DFT results

We ran r2SCAN+rVV10 on a surface Zr atom (bonded to 6 O, and to I of the adsorbate; 1.3 Å below the adsorbate-free surface's top heavy atom) beside reacted HI (split into I (on Zr) and H (on O)) on bare, unpassivated (-111) surface of the monoclinic polymorph of ZrO<sub>2</sub> (coverage 0.75 per nm²) (remark: other products may be lower) and found that its shortest bond length Zr-O is 2.06 Å, its longest bond length Zr-O is 2.23 Å and its bond length Zr-I (to the adsorbate) is 3.00 Å.